Calculated properties

| crystal | system | method | remark | result |
|---|---|---|---|---|
| p(2×1)-O/W(110) (0.5 ML, threefold hollow) | C atom (in CO; bonded to O, and to 3 W of the surface) of reacted Mo(CO)6 (split into C5MoO5 (on O) and CO (on W)), adsorbate coverage of 0.88 per nm² | RPBE ΔSCF on r²SCAN+rVV10 geometries | its lab check passed, but had no case like this; other products may be lower | C 1s BE (vs. EF, one-point calibration to experiment) 285.05 eV |
| clean m-HfO2(001) | C atom (in C3H7O; bonded to H, O and 2 C) of reacted iPrOH (split into C3H7O (on Hf) and H (on O)), adsorbate coverage of 0.95 per nm² | r²SCAN ΔSCF on r²SCAN+rVV10 geometries | its lab check passed, but had no case like this; the surface is metastable, as it has a lower form; other products may be lower | C 1s BE (vs. E_vac of the adsorbate-free surface, one-point calibration to experiment) 291.80 eV |
| hydroxylated anatase TiO2(001) surface (4.7 terminal OH/nm²) | C atom (in C5H9N2, which has no bond to the surface; bonded to H and 2 N) of reacted 1,3-dimethylimidazol-2-ylidene (turned into C5H9N2 (with H from the slab, with no bond to the surface)), adsorbate coverage of 0.78 per nm² | HSE06 ΔSCF on r²SCAN+rVV10 geometries | the real surface's full reconstruction is left out; other products may be lower | C 1s BE (vs. E_vac of the adsorbate-free surface, one-point calibration to experiment) 293.61 eV |
| bare wurtzite ZnO(10-10) | C atom (in C6H14N; bonded to 3 H and C; one of 4 alike) of the adsorbed product of the step SiH3* → SiH2* + H* (earlier: SiH3(NiPr2) dissociates at its bond to NiPr2), coverage 0.75 per nm² | HSE06 ΔSCF on r²SCAN+rVV10 geometries | its lab check passed, but had no case like this; the product may have lower forms | C 1s BE (vs. E_vac of the adsorbate-free surface, one-point calibration to experiment) 289.27 eV |
| pristine TiN(100) | C atom (in C3H10NSi; bonded to 3 H and Si; one of 3 alike) of the adsorbed product of the step SiMe3(NHSiMe3) → SiMe3* + NHSiMe3*, adsorbate coverage of 0.86 per nm² | PBEsol ΔSCF on r²SCAN+rVV10 geometries | its lab check passed, but had no case like this; the program warned about the relaxation's electronic state; the product may have lower forms; the hole is probably overscreened in this small cell; a charge-transfer final state, so the main line may lie higher | C 1s BE (vs. EF, one-point calibration to experiment) 285.43 eV |
| Ti(0001) (clean surface) | C atom (in CH3O; bonded to 3 H and O) of reacted MeOH (split into CH3O (on Ti) and H (on Ti)), adsorbate coverage of 0.84 per nm² | RPBE ΔSCF on r²SCAN+rVV10 geometries | its lab check passed, but had no case like this; other products may be lower | C 1s BE (vs. EF, one-point calibration to experiment) 286.38 eV |
| amorphous SiO2 with a surface fluorine density of 4.1 nm⁻² | C atom (bonded to 3 H and O; one of 4 alike) of intact adsorbed Hf(OMe)4, adsorbate coverage of 0.69 per nm² | HSE06 ΔSCF on r²SCAN+rVV10 geometries | its lab check passed, but had no case like this; one small patch, and a learned potential made the glass; the surface is metastable, as it has a lower form; at best metastable, as a reacted form is lower | C 1s BE (vs. E_vac of the adsorbate-free surface, one-point calibration to experiment) 292.39 eV |
| pristine GaN(10-10) | C atom (bonded to 3 H and N; one of 2 alike) of intact adsorbed SiMe3(NMe2), adsorbate coverage of 1.01 per nm² | r²SCAN ΔSCF on r²SCAN+rVV10 geometries | its lab check passed, but had no case like this; at best metastable, as a reacted form is lower | C 1s BE (vs. E_vac of the adsorbate-free surface, one-point calibration to experiment) 290.96 eV |
| Pd(111) (clean surface) | C atom (in CH3; bonded to 3 H, and to Pd of the surface) of the adsorbed product of the step AlMe3 → AlMe2* + Me*, adsorbate coverage of 0.95 per nm² | RPBE ΔSCF on r²SCAN+rVV10 geometries | its lab check passed, but had no case like this; the product may have lower forms | C 1s BE (vs. EF, one-point calibration to experiment) 283.02 eV |
| β-Ga2O3 (010) surface without adsorbates | C atom (in C2H5; bonded to 2 H and C, and to Ga of the surface) of reacted ZnEt2 (split into C2H5Zn (on Ga and O) and C2H5 (on Ga)), adsorbate coverage of 0.73 per nm² | PBEsol ΔSCF on r²SCAN+rVV10 geometries | its lab check passed, but had no case like this; the surface is metastable, as it has a lower form; other products may be lower | C 1s BE (vs. E_vac of the adsorbate-free surface, one-point calibration to experiment) 289.57 eV |
| β-Si3N4 (0001) surface without adsorbates | C atom (in CHF; bonded to H and F, and to N of the surface) of reacted CHF3 (split into CHF (on N) and 2 × F (on Si)), adsorbate coverage of 0.67 per nm² | PBEsol ΔSCF on r²SCAN+rVV10 geometries | its lab check passed, but had no case like this; the surface is metastable, as it has a lower form; other products may be lower; less sure, as electrons probably drifted into a level that the hole pulls down | C 1s BE (vs. E_vac of the adsorbate-free surface, one-point calibration to experiment) 293.85 eV |
| hydroxylated α-Al2O3(0001) (5.1 terminal OH/nm², 5.1 bridging OH/nm²) | C atom (in C4H13N2Si; bonded to 3 H and N; one of 4 alike) of the adsorbed product of the step O-H* + SiH(NMe2)3 → O-SiH(NMe2)2* + HNMe2, adsorbate coverage of 0.73 per nm² | HSE06 ΔSCF on r²SCAN+rVV10 geometries | its lab check passed, but had no case like this; the product may have lower forms | C 1s BE (vs. E_vac of the adsorbate-free surface, one-point calibration to experiment) 290.74 eV |